Calculated properties

Task: estimate the DFT-r2SCAN result for a Ga atom (bonded to 4 O at 1.83 to 1.87 Å) (the 2nd highest in coupling of 3 such) in Ga-Zn-O in the amorphous phase (Ga:Zn at. ratio 2:1) (defect-free, quenched sample 6) (remark: such values missed their lab check; a learned potential made the glass).
Answer: C_Q(⁷¹Ga) -11.4 MHz and η$_{Q}$ 0.64

Q: What does HSE06 on r²SCAN geometries give for a Ga atom (bonded to 5 O; 3.68 Å from the defect) at an O vacancy (charge +2; the missing O was bonded to 3 Ga; nearest metals Ga at 2.1 Å, Ga at 2.4 Å, Ga at 2.5 Å, In at 3.2 Å and Ga at 3.3 Å) in In-Ga-O in the amorphous phase (In:Ga at. ratio 1:2) (remark: such values missed their lab check; a learned potential made the glass)?
A: The C_Q(⁷¹Ga) is -19.6 MHz.

Q: What does DFT-r2SCAN give for a Ga atom (bonded to 5 O at 1.86 to 2.02 Å) in Ga-Zn-O in the amorphous phase (Ga:Zn at. ratio 5:1) (defect-free, quenched sample 7) (remark: such values missed their lab check; a learned potential made the glass)?
A: The C_Q(⁷¹Ga) is 9.3 MHz and the η$_{Q}$ is 0.78.

Task: estimate the DFT-r2SCAN result for a Ga atom (bonded to 5 O; 3.25 Å from the defect) at interstitial H (charge -1; as H on metal; nearest metals Ga at 1.5 Å, Ga at 2.5 Å, Ga at 2.8 Å, Ga at 3.0 Å and Ga at 3.2 Å) in amorphous Ga$_{2}$O$_{3}$ (a-Ga$_{2}$O$_{3}$) (remark: such values missed their lab check; a learned potential made the glass; usually not the lowest form at this charge; includes a lasting rearrangement of the glass).
Answer: C_Q(⁷¹Ga) 17.7 MHz and η$_{Q}$ 0.24

Q: What does DFT-r2SCAN give for a Ga atom (bonded to 4 O; 3.38 Å from the defect) at an O vacancy holding one H (charge +1; as H on metal; the missing O was bonded to 2 Ga and 1 Zn; nearest metals Ga at 1.5 Å, Ga at 2.1 Å, Zn at 2.3 Å, Ga at 3.3 Å and Ga at 3.4 Å) in amorphous Ga-Zn oxide (Ga:Zn = 1:1) (remark: such values missed their lab check; a learned potential made the glass; the sign means little, as η is near 1)?
A: The C_Q(⁷¹Ga) is 11.8 MHz and the η$_{Q}$ is 0.99.

Task: estimate the LAK on r²SCAN geometries result for a Ga atom (bonded to 4 O; 3.21 Å from the defect) at an O vacancy (charge +2; the missing O was bonded to 3 Ga; nearest metals Ga at 1.6 Å, Ga at 2.3 Å, Ga at 3.0 Å, Ga at 3.2 Å and Ga at 3.3 Å) in amorphous 1:4:1 indium-gallium-zinc oxide (remark: such values missed their lab check; a learned potential made the glass; includes a lasting rearrangement of the glass).
Answer: C_Q(⁷¹Ga) 13.0 MHz

Task: estimate the HSE06 on r²SCAN geometries result for a Ga atom (bonded to 4 O; 3.71 Å from the defect) at interstitial H (charge -1; as H on metal; nearest metals Ga at 1.5 Å, Ga at 2.7 Å, Ga at 2.8 Å, Ga at 2.9 Å and Ga at 3.1 Å) in amorphous In-Ga oxide (In:Ga = 1:5) (remark: such values missed their lab check; a learned potential made the glass; usually not the lowest form at this charge).
Answer: C_Q(⁷¹Ga) 19.6 MHz

Task: estimate the HSE06 on r²SCAN geometries result for a Ga atom (bonded to 4 O at 1.83 to 1.88 Å) (the higher in coupling of 2 such) in Ga-Zn-O in the amorphous phase (Ga:Zn at. ratio 1:2) (defect-free, quenched sample 6) (remark: such values missed their lab check; a learned potential made the glass; the sign means little, as η is near 1).
Answer: C_Q(⁷¹Ga) 12.9 MHz